[r2SCAN+SOC] orthorhombic Ir5Nb3Ta in Imm2 (remark: doubtful: it includes the strain energy of another functional's geometry): E_mix (ref. Ta4Ir5 and Nb4Ir5, both I4/mmm) = -1.886 meV/atom